First-principles data

Formula	Symmetry	Case	Method	Remark	Result
F segregated to the Σ3 (111)[1-10] symmetric tilt GB in body-centred cubic W	-	interstitial solute, N/A = 5.75 nm⁻²	r2SCAN + Landauer transport	this method missed its lab check on pure metals' clean boundaries; the solute changed the boundary's structure; may not be converged	specific resistance added to the clean boundary's 0.3 fΩ m²; specific resistance 1.78 fΩ m²; mean electron reflection probability 60.0 %; Landauer conductance per area 0.3380 ×10¹⁵ S/m²
SiO2 on (1-100) GaN	-	Ga dangling bond (backed by three N) with added H (charge +2; 0.3 Å into the amorphous SiO2 from the interface; nearest its centre are O at 1.7 Å, Ga at 1.8 Å and N at 2.0 Å) in a stack	PBEsol on HSE06 geometries	atoms' shifts narrowly missed their lab check; one small model of the interface; the passivant doesn't stay bonded at the defect; a bond of the stack has broken; the defect has rebonded away from its first site	initial-state O 1s binding-energy shift caused by the defect (one atom 1.7 Å from the defect's centre) 3.64 eV; initial-state Ga 2p binding-energy shift caused by the defect (one atom 1.8 Å from the defect's centre) 1.75 eV; initial-state N 1s binding-energy shift caused by the defect (one atom 2.0 Å from the defect's centre) 1.69 eV; initial-state Ga 2p binding-energy shift caused by the defect (one atom 2.3 Å from the defect's centre) 2.41 eV; initial-state O 1s binding-energy shift caused by the defect (one atom 2.6 Å from the defect's centre) 1.21 eV; initial-state Si 2p binding-energy shift caused by the defect (one atom 3.1 Å from the defect's centre) 1.90 eV
Si(001)-(2×1):Cl surface	-	band of the symmetric Si-Cl stretch of Cl bonded to Si (mixed with the Si-Si stretch of Si bonded to three Cl and Si; motion of the slab's own bonds; one mode per cell) at the reacting site after the step SiCl2(g) + Cl* → SiCl3* (at a surface Si atom), slab model with a cell area of 2.4 nm²	r2SCAN+rVV10	not checked against measurements; the product may have lower forms; less sure, as it couples to atoms that were held	infrared intensity (per cell, field normal to the surface) 2.7 km/mol
W grain-boundary diffusion in fcc Rh along the Σ5 (210)[001] symmetric tilt boundary	-	-	RPBE	the same calculation in r2SCAN missed its lab check	segregation energy from its most stable site in bulk Rh (negative if bound) -0.06 eV
H-covered Ge(001)-2×1	-	reaction AsH3(g) + H* → AsH2* + H2(g) (exchange with a surface group; the two bonds swap partners) at a surface Sn atom next to Ge, 2.56 nm² simulation cell	r2SCAN+rVV10	-	zero-point correction to the activation barrier (from the adsorbed state) -0.05 eV; zero-point correction to the transition-state energy (relative to the separated reactants) -0.02 eV; zero-point correction to the adsorption energy before reaction 0.03 eV; zero-point correction to the reaction energy (from the separated reactants to the separated products) -0.07 eV
HfAl3	I4/mmm, #139	unsupported (001) film with a thickness of 0.66 nm, made, D0₂₂ phase, N = 3 layers, double-sided Al termination	r2SCAN	this method missed its lab check on elements' work functions	work function 4.31 eV
gallium(III) arsenide (GaAs)	F-43m, #216	As vacancy at the undissociated screw dislocation, Burgers vector 1/2⟨110⟩, line along ⟨110⟩, core structure: glide set, reconstructed with a double period, one defect per 16.0 Å of line	r2SCAN	this method missed its lab check in Si	binding energy to the dislocation (positive if they attract, Fermi level at mid-gap, charge -1 at the core and +1 in the bulk) 2.11 eV; binding energy to the dislocation (positive if they attract, charge +1) 1.72 eV; binding energy to the dislocation (positive if they attract, charge 0) 2.04 eV; binding energy to the dislocation (positive if they attract, charge -1) 2.30 eV; binding energy to the dislocation (positive if they attract, charge -3) 2.19 eV
the reaction Mo(NH3)(CO)4* → Mo(CO)4* + NH3* on Mo/N-terminated β-Mo2N(001)	-	-	rev-vdW-DF2	this method missed its lab check; only an estimate, as no saddle converged	activation barrier from the adsorbed reactant 0.58 eV
baddeleyite-type hafnium dioxide	-	Mg(Hf) defect, charge state +1, 1 unpaired electron, free-carrier scattering neglected, defect concentration 1×10²⁰ cm⁻³, directionally averaged	PBEsol (partly with r2SCAN force constants) + T-matrix and Boltzmann transport	the same calculation in r2SCAN missed its lab check on dopants that give free carriers; the defect's scattering is probably a little low; leaves out scattering by the defect's spin or reorientation; the host's anharmonic force constants fit less well than usual; rough, as a distortion around the defect is nearly unstable	reduction of the lattice thermal conductivity at 300 K 39 %; added thermal resistivity at 300 K 48 m K/kW
a-WO3	-	reaction W-O + H2O → W-OH + H-O of one molecule with one W-O bond, for one representative 1.83 Å W–O bond, attacked W coordinated by 6 O, leaving O by 2 W, W–O–W angle 112°	rev-vdW-DF2 on r2SCAN+rVV10 geometries	barely checked against measurements; a learned potential made the glass; other bonds change too; its cells are open ones, with large voids; probably about 0.2 eV too low, to judge by coupled cluster on molecules; the search is unsure in glasses with a metal; includes the molecule's move from another atom, where it may react more easily; the attacked bond doesn't fully break	activation barrier (from the molecule's lowest state beside the bond) 1.63 eV
the reaction Ni(acac)2* → Ni(acac)* + acac* on Ni/Si-terminated NiSi(111) precovered with 3.9 I per nm²	-	1.54 nm² cell, acac: acetylacetonate	harmonic transition-state theory on rev-vdW-DF2	this method missed its lab check on clean surfaces' barriers; no saddle, and the path may rise further; may be too fast, as any rise to the separated fragments isn't counted; DFT didn't follow the whole path	log10 of the forward rate constant in s⁻¹ (200 °C) 9.7; log10 of the forward rate constant in s⁻¹ (300 °C) 10.3; log10 of the forward rate constant in s⁻¹ (400 °C) 10.7; log10 of the reaction probability per collision from the gas (300 °C, if the layer doesn't block it) 0.0
molybdenum disilicide (MoSi2)	I4/mmm, #139	random substitution of silicon by molybdenum, 5% of Si sites or 3.2 defects per 100 total sites, initial magnetic moments parallel	r2SCAN on PBEsol geometries	this functional tends to overestimate metals' moments; relaxed without spin	mean size of an atom's magnetic moment 0.00 μB; largest size of an atom's magnetic moment 0.35 μB